Simulation summary

TASK gives an O vacancy near the interface of nitrided SiO2 on 4H-SiC(11-20) (2.0 Å into the amorphous SiO2 from interface 1, at a site bonded to 2 Si) (remark: one site in one model; one charge is only metastable; the same calculation in HSE06 missed its lab check) a thermodynamic charge-state transition energy (+2/0) measured from the valence band top of 4H-SiC of -0.45 eV and a thermodynamic charge-state transition energy (+1/0) measured from the valence band top of 4H-SiC of -1.07 eV.

r²SCAN predicts that beryllium diffusion via vacancies in titanium(III) nitride (TiN) (Fm-3m, No. 225) (on Ti's site, paired with a vacancy of Ti) (remark: not checked against measurements; activation energies built on it missed their lab check) has an E_m (3D) of 3.08 eV and an energy of the highest solute–vacancy exchange transition state above the lowest-energy solute–vacancy pair of 3.08 eV.

GGA-PBEsol predicts that Ga/Au(111) (single adatom) (remark: the same calculation in r2SCAN+rVV10 missed its lab check on barriers) has an E_a for hopping along the fast-diffusion direction of 0.098 eV and a surface exchange barrier of 0.522 eV.

RPBE ΔSCF on r²SCAN+rVV10 geometries gives a W atom (bonded to O and 4 Cl, and to 2 Ir of the surface) of intact adsorbed WOCl4 on clean Ir(111) surface (coverage 0.98 per nm²) (remark: not checked against measurements; partly dissociated, with a bond stretched by over 18%; at best metastable, as a reacted form is lower; less sure for a transition metal in a compound) an E_B(W 4f7/2) + φ(adsorbate-free surface) − E_B(W 4f7/2 of gaseous WOCl4, site bonded to O and 4 Cl) of -4.18 eV.

ωB97M-V//ωB97X-D3(BJ) predicts that the entrance-channel complex of the gas-phase ScH2Br + AlH3 → ScH3 + AlH2Br exchange reaction (singlet) (remark: not checked against measurements) has a H_rel (298 K, separated reactants as zero) of -177.8 kJ/mol.

LAK on r²SCAN geometries predicts that an O atom (bonded to 3 In; 3.29 Å from the defect) at two interstitial H from a split H2 (charge 0; as one H on metal and a hydroxyl; the metals nearest to either H are In at 1.8 Å, Zn at 2.3 Å, In at 2.6 Å, In at 2.8 Å and In at 3.2 Å) in amorphous indium-zinc oxide (5:1 In:Zn) (remark: such values missed their lab check; a learned potential made the glass; the sign means little, as η is near 1) has a ¹⁷O C_Q of -5.06 MHz.

HSE06 ΔSCF on r²SCAN geometries gives N on P's site next to a vacancy of P in zinc-blende GaP (F-43m) (charge +3, atom: P with 4 Ga at 2.34 to 2.41 Å, 3.8 Å from the defect) (remark: such values missed their lab check, which had only other elements; one k-point can split like atoms by about 0.3 eV) a P 2p binding energy shift with respect to the pristine bulk of 0.98 eV.

B3LYP-D4/C-PCM gives transition state 1 of the SiH2(GeH3)-GeH3 + HF2⁻ reaction in water (Si–Ge scission, cluster model of SiGe) (1 further explicit water, etchant at 1 mol/L, associative path; at this point: Si-F forms) a length of the Si–Ge bond to the leaving group of 2.388 Å, a magnitude of the imaginary frequency ν‡ of 116 cm-1, a Si···F distance for the bond being formed of 2.213 Å and a ∠(forming bond, bond to LG) of 80 degrees.

r²SCAN with a full core hole gives an O atom (neighbours Ga at 1.83 Å (which has 4 O), Ga at 1.88 Å (4 O), In at 2.45 Å (7 O), In at 2.62 Å (6 O)) in amorphous In-Ga oxide (In:Ga = 2:1) (defect-free, quenched sample 1, 1 eV broadening, energy scale calibrated to ZnO's measured peak) (remark: such values missed their lab check; a learned potential made the glass) a rising-edge energy at 0.25 Mb in the O K-edge absorption spectrum of 532.31 eV, a center of gravity of the O K-edge absorption from 528 to 548 eV of 538.61 eV, an O K-edge XAS peak position (1st of 3 peaks) of 534.1 eV, a hν at the 2nd of 3 O K-edge absorption maxima of 537.3 eV and an energy of the 3rd of 3 absorption maxima at the oxygen K edge of 543.0 eV.

r²SCAN+rVV10 predicts that the removal of one surface atom as SiO(g) on initially bare CoSi2(111), ending in a Si-Co-Si trilayer, after adsorbing 0.9 O per nm² (1.10 nm² cell) (remark: not checked against measurements; an upper bound) has an energy required for removal at the least strongly held site found, any ligands being taken from the surface of 3.61 eV.

HSE predicts that an intact Al–O bond close to the Al2O3/In0.5Ga0.5As(001) interface with As termination (1.7 Å into the amorphous Al2O3 from interface 1, the upper As-terminated (001) face of In0.5Ga0.5As against Al2O3, total charge 0, reaction: Al-O + H2 → Al-H + H-O) (remark: one path at one site in one model; may include a change elsewhere in the stack; not checked against measurements) has a forward energy barrier of 0.92 eV, a reverse barrier of 1.63 eV and a ΔE = E_final − E_initial of -0.71 eV.

PBEsol on HSE06 geometries predicts that Mg on Hf's site next to a vacancy of O in HfO2 (Pca21) (charge -1, spin 1/2, on the O site with 3 Hf at a mean 2.10 Å, about C1 symmetry, nucleus: Hf with 6 O at 2.02 to 2.20 Å, with the most spin) (remark: hardly checked against measurements for such a metal; the electron may be partly the host's own; the orbital term is left out, and may be large; the isotropic part lacks core polarization) has an isotropic component of the ¹⁷⁷Hf hyperfine tensor of 171 MHz and a ¹⁷⁷Hf anisotropic hyperfine parameter b (A∥ = a + 2b) of 9.69 MHz.

r²SCAN predicts that the recoil ejection of AlF2 from the surface of AlN(0001), with three F for every four top Al atoms (kick along the outward normal to the group AlF2 as a whole with ligands that it shared with its neighbours, which has 3 Al-N and 2 F-Al bonds to the surface and whose Al lies 1.69 Å below the highest atom, 1.00 nm² cell at 0 K) has a pre-recoil average Bader net charge of the nitrogen atoms bonded to it of -2.36 e.

transition-state theory on rev-vdW-DF2//r²SCAN+rVV10 predicts that the reaction N-Zr(C5H5)(NH2)(NMe2)* + NH3 → N-Zr(C5H5)(NH2)2* + HNMe2 (co-reactant's ligand exchange; following N-H* + ZrCp(NMe2)3 → N-Zr(C5H5)(NMe2)2* + HNMe2 and then N-Zr(C5H5)(NMe2)2* + NH3 → N-Zr(C5H5)(NH2)(NMe2)* + HNMe2; the grafted Zr is bonded to one NH of the surface) on β-Si3N4(0001) terminated with 6.0 NH2 and 6.0 NH groups per nm² (1.50 nm² cell) (remark: r2SCAN+rVV10 missed its lab check on barriers) has a log10 of the number of barrier crossings per second per free site from the gas at 1 Torr and 100 °C of -4.8, a log10 of the number of barrier crossings per second per free site from the gas at 1 Torr and 200 °C of -3.2, a log10 of the number of barrier crossings per second per free site from the gas at 1 Torr and 300 °C of -2.1, a log10 of the number of barrier crossings per second per free site from the gas at 1 Torr and 400 °C of -1.4, a lg(k/s⁻¹) for passage over the barrier from the adsorbed state at 100 °C of 1.1 and a lg(k/s⁻¹) for passage over the barrier from the adsorbed state at 200 °C of 3.5.

rev-vdW-DF2//r²SCAN+rVV10 predicts that the reaction YCl3(DME)* + 3 H* (on O) → Y vacancy holding 3 H + YCl3(DME)(g) (DME = 1,2-dimethoxyethane) at a top Y atom (originally bonded to 5 O) on clean Y2O3(111) surface of the bixbyite phase (1.94 nm² cell) (remark: not checked against measurements; a state may be metastable) has an energy cost of releasing the etch product from the surface into the gas phase of 5.79 eV.

RPBE//rev-vdW-DF2 gives the reaction Al(CH3CH(CH2)CH3)2* → Al(CH3CH(CH2)CH3)* + CH3CH(CH2)CH3* on Al-terminated D023-ZrAl3(110) (remark: no saddle, as the path falls straight to the products; the top lies below the separated reactants or products) a maximum energy along the proposed reaction path, relative to the adsorbed reactant of -0.13 eV.

HSE06 on r²SCAN geometries predicts that rhombohedral InGaZnO4 (R3m) with Lu substituting for 11.1% of the Zn (1.4×10²¹ dopants per cm³) (crystal with Ga and Zn in separate layers, periodic array of neutral dopants, at the undoped r2SCAN lattice, no spin-orbit coupling) (remark: this method missed its lab check) has a rigid-band blue shift of the absorption edge of the undoped host at the same electron density of 1.341 eV, a m*_e,opt of the undoped host in the RBA at matched carrier density of 0.455 m_e and an unscreened Drude plasma frequency of the pure host with equivalent rigid-band electron doping of 2.03 eV.

HSE gives the point defect Cd_C in diamond (carbon) (net spin 2 μB at charge 0 and 1 μB at charge -1) a mass-weighted displacement ΔQ between charge states 0 and -1 of 0.63 amu^½ Å and a maximum atomic displacement between charge states 0 and -1 of 0.04 Å.

rev-vdW-DF2 predicts that a single Rh-for-Mo substitution 2.4 Å deep in the Si-terminated (10-11) slab of hexagonal MoSi2 has a Δz of Rh from the topmost clean-surface atoms (positive outward) of -2.47 Å, a Δr(Rh) relative to the lattice site of 0.15 Å, a Rh–Si NN distance of 2.48 Å, a Rh–Mo NN distance of 3.02 Å, a Bader charge on Rh of -0.81 e and a maximum host-atom displacement of 0.35 Å.

HISS gives an interfacial Ge dangling bond (Si₂Ge back-bonds) at SiO2 on unstrained Si0.5Ge0.5(001) (0.9 Å into the Si0.5Ge0.5 from interface 1, total charge 0, reaction: Ge• + H2S → Ge-SH + H) (remark: one path at one site in one model; the released atom ends up bonded, not free; not checked against measurements) an initial-state energy relative to the isolated neutral dangling bond and gas-phase H2S of 0.46 eV and a formation energy of the final state from the neutral dangling bond and gas-phase H2S of 0.85 eV.

r²SCAN with HSE06 band edges + a polaron self-interaction correction predicts that Sc on Ge's site in alpha-quartz GeO2 (P3121) (in the growth that favours it most, with chemical potentials relative to the elements of -8.32 eV for Sc and -3.08 eV for Ge) (remark: not checked against measurements) has an energy of formation for net charge 0 with the electron chemical potential at the VBM of 3.16 eV.

HSE predicts that Fe on Si's site in 3C-SiC (F-43m) (3C polytype, charge +2, spin 1, about Td symmetry, nucleus: C with 4 Si at 1.88 to 1.90 Å, 4.74 Å from the atom with the most spin, mean of 12 alike) (remark: may be spin-contaminated) has a ¹³C isotropic hyperfine parameter a_iso of 0.13 MHz, a dipolar ¹³C hyperfine coupling constant T (A∥ = a_iso + 2T) of -0.80 MHz, a Voronoi atomic spin population ρ of -0.018 electrons and a p-projected spin magnetization within the atom's PAW sphere of -0.011 electrons.

a mean-field microkinetic model on rev-vdW-DF2 (worse than guessing on published processes) gives thermal atomic layer deposition of ScSi on ScSi(010) (Sc/Si-terminated, axes c < a < b), doses ScBr3, Si2Cl6, H2 in sequence (doses: 10 Pa for 2 s then 100 Pa for 10 s then 100 Pa for 10 s, with 5 s purges) (remark: this model missed its lab check; the model has no silicide that is richer in Si; some by-products' volatility is assumed; no growth of ScSi; that may be false, as this functional puts deposition too far uphill; growth may be false, as a reactant would probably just condense) a net number of Sc atoms deposited per unit area per cycle at 300 °C of 0.00 atoms/nm².

RPBE gives boundary diffusion of Ta along the commensurate (coincidence) Rh(111)/3C-SiC(111) interface, Si termination (matched at 4:3 surface cells, rotated by 30°, SiC strained by 0.7% and 0.7%) (remark: the same calculation in r2SCAN missed its lab check; an idealized interface) a Q along [-101] (formation + migration) of 3.06 eV, a Q along [1-21] (formation + migration) of 3.06 eV, an activation energy difference relative to bulk diffusion, along the easiest direction of -0.39 eV and an effective boundary activation energy with segregation, Q_gb + E_seg, minus the bulk activation energy (lowest-Q direction) of -0.51 eV.

rev-vdW-DF2 predicts that one adsorbed Ge atom on the bare (100) surface of MgO (remark: not checked against measurements) has an adsorption energy relative to the free atom (negative = bound) of -1.564 eV.

GGA-PBEsol gives equiatomic cobalt-iron (CoFe) (Pm-3m, No. 221) (in tension along [110], other stresses relaxed) (remark: past the first instability in PBEsol) a transverse strain perpendicular to the loading direction and to [001] at 15% tensile strain of 0.4 %, a transverse strain perpendicular to the loading direction and to [001] at 17.5% tensile strain of 0.7 %, a transverse strain perpendicular to the loading direction and to [001] at 20% tensile strain of 1.1 %, a transverse strain perpendicular to the loading direction and to [001] at 22.5% tensile strain of 1.2 %, a transverse strain perpendicular to the loading direction and to [001] at 25% tensile strain of 1.6 % and a transverse strain perpendicular to the loading direction and to [001] at 27.5% tensile strain of 2.7 %.

TASK gives a Ge vacancy near the interface of pseudomorphic Si on Si0.75Ge0.25(001) (2.1 Å into the Si0.75Ge0.25 from interface 1, at a site bonded to 4 Si) (remark: one site in one model; shallow levels aren't counted; a nearby site is lower; a lower state of another sort isn't counted) a stable defect charge at E_F − E_V = 0, with E_V that of Si0.75Ge0.25 of 0.00 e and a lowest-energy charge state with the Fermi level at the Si0.75Ge0.25 CBM of -2 e.

GGA-PBEsol gives polar orthorhombic (Pca21) ZrO2 with Be on 3.12% of the cation sites and compensating vacancies on 1.56% of the O sites ((111) film at +2% biaxial strain, one quasi-random Zr31BeO63 cell, uniform polarization reversal with oxygen crossing the cation planes, through Pbcm) (remark: not checked against measurements) a ferroelectric switching barrier of 166.3 meV per formula unit, a ΔE(reversed − initial), same dopant site occupancy of 17.7 meV per formula unit and a half of the polarisation reversal 2P_s along the c-axis of 76.1 μC/cm2.

PBEsol on r²SCAN geometries predicts that antimony diffusion via vacancies in Ni2Al3 (P-3m1, No. 164) (starting from Sb on Ni's site and a vacancy of Ni, whose lowest pair has Sb moved to Al's site) (remark: the same calculation in r2SCAN missed its lab check; may not be converged with the cell's size; an upper bound) has an activation energy of diffusion at a fixed vacancy concentration of 1.23 eV.

optB88-vdW//rev-vdW-DF2 gives the reaction AlH(CH3)2* → Al(CH3)2* + H* on Al-terminated Al3Ti(110) precovered with 17.9 Ti per nm² (1.4 nm² cell) (remark: the same calculation in rev-vdW-DF2 missed its lab check on clean surfaces' barriers; the surface itself rearranges; the program warned about an electronic state; no saddle, as the path falls straight to the products; a reactant or product has no intact minimum) an apparent barrier along the proposed path, referenced to the gas-phase reactant of -3.82 eV.

r²SCAN gives ZnTe (F-43m) with Ga replacing 3.12% of the Zn atoms (5.6×10²⁰ cm⁻³) (periodic array of neutral dopants, at the undoped r2SCAN+rVV10 lattice, no spin-orbit coupling) (remark: not checked against measurements; its carriers are neither clearly free nor bound) a mean energy of the minority-spin Ga s level in the conduction band (above the valence band edge) of 1.96 eV, a bottom of the minority-spin Ga s level in the conduction band (above the valence band edge) of 1.75 eV, a top of the minority-spin Ga s level in the conduction band (above the valence band edge) of 2.06 eV, a filling of the minority-spin Ga s level in the conduction band of 2 % and a share on Ga of the minority-spin Ga s level in the conduction band of 30 %.

r²SCAN-D4/SMD//B3LYP-D4 gives F⁻-induced Ti–O bond scission in the TiO2 model cluster Ti(OH)3-OTi(OH)3 in water (3 further explicit waters, etchant at 1 mol/L, a path on which the metal first binds the new group) (remark: this method missed its lab check; includes the metal's uptake of water; the metal may hold too few waters; forms with a further bridge, which can be much lower, were left out) a relative Gibbs energy of TS1 (Ti-F formation, 25 °C, separated reactants taken as zero) of 3.5 kJ/mol, a Gibbs free energy change ΔG on going from the separated reactants to the second TS (Ti–O scission) at 25 °C of 26.7 kJ/mol and a free energy of the product complex with respect to the isolated reactants at 25 °C of 2.3 kJ/mol.